Relaxed structures from a DFT study of Ga on Hf's site next to N on O's site in HfZrO4 (Pc)

They can include metastable forms and reference structures, such as a clean host or a free molecule. Learned potentials proposed many of the starting structures, and made any amorphous part.

A periodic cell (GaHf23NO95Zr24, charge -2), relaxed in DD-r2SCAN (20.5% exact exchange):
144
Lattice="-5.2573 -10.0683 5.0593 -5.2122 5.0342 -10.1186 5.2723 -5.0342 -10.1186" pbc="T T T"
Zr -0.108 -1.218 -17.661
O -1.48 -4.994 -16.61
O -1.354 0.169 -16.417
O -0.672 -2.21 -15.834
Hf -2.36 -6.144 -15.177
Hf -2.393 -1.201 -15.163
Ga 0.191 -3.635 -14.883
N -1.129 -4.762 -14.025
O -3.823 -5.249 -13.929
O -3.793 -0.18 -13.93
O -1.172 0.217 -13.909
O -1.886 -7.189 -13.358
O -4.494 -2.869 -13.391
O -4.52 -7.916 -13.34
O -1.907 -2.096 -13.313
O 0.761 -2.813 -13.233
Zr -0.12 -6.119 -12.728
Zr -2.68 -3.887 -12.72
Zr -2.745 1.176 -12.655
Zr -2.73 -8.874 -12.637
Zr -5.35 -6.203 -12.643
Zr 2.522 -3.863 -12.63
Zr -0.133 -1.138 -12.611
O -3.992 -10.263 -11.361
O -1.385 -9.896 -11.368
O -3.963 -5.221 -11.385
O 1.266 -5.219 -11.365
O -1.348 -4.831 -11.379
O 3.889 -4.847 -11.358
O -3.987 -0.191 -11.394
O -1.375 0.208 -11.356
O -5.923 -2.188 -10.865
O -3.307 -7.89 -10.814
O -5.919 -7.214 -10.817
O -0.696 -7.213 -10.83
O -3.286 -2.854 -10.805
O 1.96 -2.867 -10.771
O -0.666 -2.151 -10.779
O -3.307 2.186 -10.843
Hf -2.445 -11.272 -10.105
Hf -5.039 -8.9 -10.113
Hf 0.182 -8.883 -10.127
Hf -2.402 -6.197 -10.132
Hf 2.826 -6.206 -10.11
Hf 0.213 -3.859 -10.117
Hf -5.011 -3.848 -10.117
Hf -2.423 -1.174 -10.105
Hf -5.039 1.163 -10.139
O -1.192 -9.878 -8.856
O -3.794 -5.227 -8.858
O 1.444 -5.219 -8.853
O -6.399 -4.86 -8.858
O -1.176 -4.844 -8.865
O -3.81 -0.166 -8.883
O -6.423 0.192 -8.924
O -3.807 -10.249 -8.847
O 4.069 -4.858 -8.837
O -1.185 0.185 -8.835
O -7.141 -2.197 -8.379
O -1.902 -12.225 -8.297
O -4.538 -7.912 -8.293
O 0.686 -7.904 -8.321
O -7.151 -7.193 -8.296
O -1.921 -7.187 -8.302
O 3.326 -7.193 -8.293
O -4.523 -2.873 -8.303
O 0.713 -2.879 -8.28
O -1.91 -2.155 -8.287
O -4.536 2.164 -8.323
Zr -0.137 -11.242 -7.585
Zr -2.757 -8.882 -7.58
Zr 2.478 -8.908 -7.6
Zr -5.379 -6.21 -7.58
Zr -0.134 -6.21 -7.591
Zr 2.494 -3.862 -7.577
Zr -7.982 -3.828 -7.559
Zr -2.766 -3.848 -7.582
Zr -0.14 -1.176 -7.572
Zr -5.378 -1.14 -7.56
Zr -2.823 1.149 -7.513
O -3.927 -0.309 -6.361
O -4.005 -10.246 -6.294
O 1.182 -10.228 -6.322
O -1.405 -9.883 -6.311
O -9.248 -5.233 -6.298
O -4.005 -5.229 -6.317
O 1.237 -5.22 -6.321
O -6.633 -4.874 -6.309
O -1.378 -4.849 -6.329
O -1.356 0.208 -6.295
O -0.702 -12.248 -5.754
O -3.327 -7.885 -5.757
O 1.91 -7.887 -5.776
O -0.71 -7.214 -5.781
O -8.572 -2.857 -5.767
O 1.936 -2.856 -5.754
O -5.954 -2.236 -5.807
O -0.694 -2.171 -5.763
O -5.941 -7.215 -5.739
O -3.289 -2.9 -5.731
O -3.404 2.131 -5.683
Hf 0.175 -8.896 -5.061
Hf -2.438 -6.195 -5.065
Hf 0.186 -3.859 -5.069
Hf -2.465 -1.144 -5.059
Hf 0.202 -13.931 -5.043
Hf -2.433 -11.241 -5.043
Hf -5.066 -8.898 -5.032
Hf -7.685 -6.216 -5.035
Hf -5.051 -3.86 -5.05
O -3.817 -10.256 -3.782
O -1.204 -9.877 -3.793
O -9.051 -5.217 -3.78
O -3.819 -5.236 -3.793
O -6.435 -4.853 -3.788
O -1.197 -4.849 -3.821
O -3.748 -0.154 -3.766
O -1.166 0.183 -3.785
O -1.919 -7.203 -3.264
O -4.537 -2.853 -3.27
O 0.7 -2.872 -3.253
O -1.92 -12.224 -3.226
O -4.548 -7.913 -3.232
O -7.188 -7.206 -3.205
O -1.913 -2.162 -3.227
Zr -2.767 -8.888 -2.519
Zr -5.411 -6.222 -2.514
Zr -0.143 -6.219 -2.549
Zr -2.788 -3.84 -2.537
Zr -0.142 -1.179 -2.519
O -1.385 -9.878 -1.254
O -4.036 -5.214 -1.262
O -1.396 -4.85 -1.297
O -4.002 -10.262 -1.244
O -3.347 -7.877 -0.728
O -5.98 -7.224 -0.69
O -3.328 -2.864 -0.695
O -0.716 -2.181 -0.705
Hf -2.436 -11.231 0.012
Hf -5.06 -8.903 0.012
Hf -2.44 -6.196 -0.015
O -3.809 -10.243 1.274
O -3.838 -5.235 1.25
O -4.561 -7.904 1.819

A periodic cell (GaHf23NO95Zr24, charge +2), relaxed in r2SCAN:
144
Lattice="-5.2808 -10.1022 5.078 -5.2348 5.0511 -10.1561 5.2962 -5.0511 -10.1561" pbc="T T T"
Zr -0.1 -1.198 -17.767
O -1.338 -4.884 -16.513
O -1.358 0.18 -16.501
O -0.669 -2.196 -15.946
Hf -2.41 -6.183 -15.191
Hf 0.249 -3.862 -15.226
Hf -2.408 -1.17 -15.238
O -1.144 -4.856 -13.975
O -3.776 -0.145 -13.967
O -1.169 0.229 -13.972
O -3.788 -5.227 -13.941
O -4.553 -7.943 -13.392
O -1.902 -7.203 -13.399
O -4.534 -2.874 -13.406
O 0.731 -2.876 -13.408
O -1.895 -2.143 -13.424
Zr -2.747 -8.918 -12.699
Zr -5.374 -6.259 -12.657
Zr -0.1 -6.224 -12.687
Zr -2.729 -3.844 -12.697
Zr 2.525 -3.84 -12.666
Zr -0.113 -1.165 -12.701
Zr -2.717 1.241 -12.707
O -3.995 -10.298 -11.421
O -1.364 -9.905 -11.427
O -4.001 -5.227 -11.392
O 1.25 -5.23 -11.408
O 3.871 -4.863 -11.397
O -1.369 -4.848 -11.414
O -3.985 -0.12 -11.442
O -1.364 0.221 -11.423
O -3.326 -7.895 -10.883
O -5.969 -7.257 -10.869
O -0.701 -7.228 -10.858
O 1.934 -2.853 -10.853
O -3.364 -2.819 -10.912
O -5.953 -2.159 -10.929
O -0.709 -2.18 -10.871
O -3.337 2.242 -10.909
Ga -5.074 -3.757 -10.672
Hf -2.418 -11.28 -10.169
Hf -5.051 -8.942 -10.178
Hf 0.207 -8.936 -10.167
Hf -2.409 -6.222 -10.191
Hf 2.818 -6.229 -10.157
Hf 0.192 -3.866 -10.156
Hf -2.446 -1.166 -10.194
Hf -5.066 1.168 -10.15
O -3.813 -10.304 -8.897
O -1.192 -9.891 -8.889
O 1.434 -5.254 -8.895
O -1.191 -4.852 -8.869
O 4.067 -4.877 -8.88
O -3.861 -0.259 -8.891
O -6.459 0.174 -8.879
O -1.206 0.192 -8.891
O -3.816 -5.194 -8.758
N -5.014 -4.356 -8.809
O -4.538 -7.963 -8.369
O -7.081 -7.059 -8.351
O -7.099 -2.248 -8.406
O -1.975 -2.141 -8.357
O -1.914 -12.265 -8.348
O 0.702 -7.949 -8.34
O -1.963 -7.179 -8.348
O 3.345 -7.23 -8.344
O 0.695 -2.881 -8.345
O -4.545 2.144 -8.348
O -4.608 -3.196 -8.069
Zr -0.154 -11.246 -7.602
Zr -2.761 -8.93 -7.629
Zr 2.486 -8.913 -7.61
Zr -0.136 -6.26 -7.62
Zr 2.491 -3.896 -7.641
Zr -5.436 -1.165 -7.591
Zr -0.141 -1.172 -7.618
Zr -2.766 1.172 -7.614
Zr -2.592 -3.805 -7.459
Zr -8.091 -3.739 -7.471
Zr -5.273 -6.351 -7.426
O -6.65 -4.888 -6.439
O -4.011 -10.29 -6.33
O 1.244 -10.29 -6.317
O -1.4 -9.903 -6.307
O 1.246 -5.256 -6.339
O -9.321 -5.194 -6.311
O -3.966 -5.211 -6.255
O -1.345 -4.911 -6.284
O -4.022 -0.198 -6.331
O -1.377 0.195 -6.321
O -3.406 -7.855 -5.862
O -0.752 -2.266 -5.877
O -0.725 -12.291 -5.787
O 1.931 -7.918 -5.776
O -0.719 -7.273 -5.795
O 1.915 -2.88 -5.832
O -6.017 -2.205 -5.803
O -3.326 2.188 -5.796
O -5.982 -7.252 -5.719
O -8.641 -2.827 -5.713
O -3.324 -2.817 -5.737
Hf -2.442 -11.279 -5.055
Hf -5.068 -8.968 -5.053
Hf 0.186 -8.932 -5.052
Hf -7.729 -6.198 -5.074
Hf -5.064 -3.853 -5.076
Hf 0.203 -3.897 -5.08
Hf 0.135 -13.972 -5.042
Hf -2.441 -6.256 -5.04
Hf -2.406 -1.139 -5.044
O -6.466 -4.851 -3.853
O -3.832 -10.284 -3.799
O -1.188 -9.92 -3.751
O -9.107 -5.24 -3.808
O -3.826 -5.239 -3.78
O -1.18 -4.843 -3.793
O -3.784 -0.162 -3.799
O -1.095 0.161 -3.793
O 0.795 -2.777 -3.357
O -4.552 -7.939 -3.265
O -1.925 -7.234 -3.27
O -4.563 -2.867 -3.268
O -1.896 -2.17 -3.253
O -1.94 -12.278 -3.247
O -7.213 -7.209 -3.25
Zr -2.779 -8.915 -2.501
Zr -5.411 -6.237 -2.545
Zr -0.129 -6.203 -2.545
Zr -2.782 -3.862 -2.532
Zr -0.131 -1.192 -2.486
O -4.033 -5.237 -1.251
O -4.057 -10.313 -1.238
O -1.398 -4.851 -1.248
O -1.428 -9.902 -1.126
O -3.359 -7.883 -0.738
O -5.97 -7.236 -0.705
O -3.369 -2.852 -0.719
O -0.727 -2.198 -0.716
Hf -2.5 -11.363 -0.033
Hf -5.046 -8.9 0.024
Hf -2.451 -6.221 -0.015
O -3.601 -10.137 1.265
O -3.84 -5.249 1.274
O -4.586 -7.885 1.848

A periodic cell (GaHf23NO95Zr24, charge +1, net moment 1 μB), relaxed in r2SCAN:
144
Lattice="-5.2808 -10.1022 5.078 -5.2348 5.0511 -10.1561 5.2962 -5.0511 -10.1561" pbc="T T T"
Zr -0.097 -1.173 -17.769
O -1.362 -4.882 -16.491
O -1.356 0.187 -16.495
O -0.674 -2.203 -15.964
Hf -2.413 -6.243 -15.244
Hf 0.218 -3.88 -15.234
Hf -2.399 -1.183 -15.244
O -3.794 -5.263 -13.963
O -1.171 -4.866 -13.973
O -3.787 -0.181 -13.983
O -1.168 0.177 -13.965
O -4.477 -2.875 -13.508
O -4.536 -7.926 -13.415
O -1.892 -7.22 -13.418
O 0.727 -2.889 -13.414
O -1.889 -2.189 -13.441
Zr -2.746 -3.919 -12.755
Zr -2.758 -8.91 -12.686
Zr -0.111 -6.241 -12.7
Zr 2.511 -3.87 -12.683
Zr -0.122 -1.19 -12.695
Zr -2.747 1.209 -12.69
Zr -5.38 -6.211 -12.642
O -4.008 -10.291 -11.407
O -1.386 -9.904 -11.403
O -3.995 -5.189 -11.363
O 1.248 -5.249 -11.409
O 3.883 -4.887 -11.41
O -1.39 -4.838 -11.418
O -3.999 -0.125 -11.427
O -1.341 0.234 -11.409
N -4.881 -2.608 -10.964
O -3.49 -2.628 -11.011
O -3.325 -7.905 -10.861
O -0.687 -7.219 -10.872
O 1.908 -2.852 -10.873
O -0.791 -2.214 -10.879
O -5.949 -7.255 -10.84
O -3.319 2.205 -10.849
Hf -2.425 -11.272 -10.154
Hf -2.433 -6.215 -10.161
Hf 2.827 -6.228 -10.154
Hf 0.19 -3.877 -10.155
Hf -5.06 -8.936 -10.147
Hf 0.166 -8.896 -10.143
Hf -2.365 -1.043 -10.12
Hf -5.063 1.168 -10.136
Ga -5.059 -4.191 -9.889
O -3.811 -10.307 -8.885
O -1.189 -9.918 -8.879
O 1.443 -5.235 -8.899
O -6.441 -4.91 -8.888
O -1.198 -4.854 -8.888
O 4.086 -4.874 -8.898
O -3.82 -0.19 -8.88
O -6.464 0.185 -8.885
O -1.175 0.222 -8.882
O -3.816 -5.288 -8.845
O -7.129 -2.2 -8.413
O -1.917 -2.15 -8.362
O -1.913 -12.285 -8.346
O -4.561 -7.968 -8.306
O 0.71 -7.92 -8.332
O -7.179 -7.212 -8.312
O -1.92 -7.229 -8.348
O 3.351 -7.211 -8.345
O -4.534 -2.927 -8.279
O 0.706 -2.878 -8.348
O -4.556 2.17 -8.345
Zr -0.158 -11.295 -7.596
Zr -2.765 -8.926 -7.614
Zr 2.51 -8.888 -7.587
Zr -5.388 -6.272 -7.562
Zr -0.144 -6.227 -7.613
Zr -8.016 -3.879 -7.618
Zr 2.501 -3.87 -7.625
Zr -2.766 -3.845 -7.594
Zr -5.382 -1.218 -7.609
Zr -0.126 -1.179 -7.601
Zr -2.773 1.203 -7.586
O -4.025 -10.302 -6.325
O 1.238 -10.303 -6.329
O -1.4 -9.925 -6.33
O -9.299 -5.241 -6.33
O -4.01 -5.248 -6.295
O 1.245 -5.243 -6.341
O -6.657 -4.868 -6.332
O -1.387 -4.866 -6.319
O -4.026 -0.188 -6.328
O -1.398 0.194 -6.331
O -0.725 -12.32 -5.809
O -3.318 -7.907 -5.774
O 1.938 -7.916 -5.804
O -0.7 -7.242 -5.788
O -8.605 -2.861 -5.813
O -3.327 -2.854 -5.769
O 1.922 -2.856 -5.814
O -5.97 -2.207 -5.786
O -0.709 -2.189 -5.803
O -3.337 2.194 -5.782
O -5.959 -7.231 -5.743
Hf 0.19 -13.977 -5.066
Hf -2.444 -11.287 -5.063
Hf -5.034 -8.911 -5.066
Hf 0.183 -8.938 -5.097
Hf -7.71 -6.216 -5.063
Hf -5.06 -3.881 -5.061
Hf 0.192 -3.865 -5.1
Hf -2.442 -1.168 -5.069
Hf -2.425 -6.223 -5.049
O -3.826 -10.298 -3.802
O -1.177 -9.922 -3.815
O -9.092 -5.234 -3.805
O -3.799 -5.242 -3.769
O -6.451 -4.856 -3.805
O -1.181 -4.83 -3.798
O -3.826 -0.188 -3.806
O -1.174 0.193 -3.813
O -1.923 -12.284 -3.269
O 0.717 -2.87 -3.288
O -1.935 -2.172 -3.257
O -4.539 -7.921 -3.248
O -7.204 -7.203 -3.231
O -1.848 -7.235 -3.224
O -4.54 -2.894 -3.237
Zr -0.05 -6.209 -2.629
Zr -2.749 -8.934 -2.535
Zr -5.412 -6.229 -2.533
Zr -2.756 -3.88 -2.497
Zr -0.148 -1.189 -2.538
O -1.473 -9.992 -1.287
O -4.064 -10.265 -1.246
O -4.076 -5.22 -1.222
O -1.391 -5.126 -1.229
O -0.758 -2.27 -0.762
O -3.224 -7.896 -0.706
O -5.955 -7.237 -0.704
O -3.338 -2.893 -0.682
Hf -2.47 -11.285 -0.003
Hf -5.08 -8.922 0.008
Hf -2.602 -6.164 0.101
O -3.831 -10.28 1.275
O -3.882 -5.206 1.303
O -4.535 -7.893 1.782
